Task: estimate the band alignment (HSE06, as a correction to r²SCAN+rVV10) result for a (110)-oriented surface of aluminium antimonide (AlSb) (against: ZnTe).
Answer: conduction-band discontinuity ΔEC with respect to ZnTe (HSE06 hybrid functional) -0.15 eV, Ev(ZnTe) − Ev at the HSE06 level -0.47 eV and lower of the HSE06 electron and hole injection barriers from ZnTe -0.47 eV